formula & system & functional & substrate deformation energy E$_{def}$,sub [eV] & adsorbate contribution to the deformation energy [eV] & interaction energy between the distorted adsorbate and distorted surface [eV] & non-local dispersion part of the adsorption energy [eV] \\
\hline
SiH3(NMe2) adsorbed on bare zinc-blende ZnS(110) & coverage 0.82 per nm², intact & r2SCAN+rVV10 & 0.35 & 0.22 & -1.58 & -0.37 \\